Calculated properties

| formula | space group | method | lowest ω_opt(Γ) (< 0 if imaginary) [cm⁻¹] |
|---|---|---|---|
| PbSi₂Ge₃ | I-4m2 | MACE-MPA-0 (machine-learned potential) | 54.07 |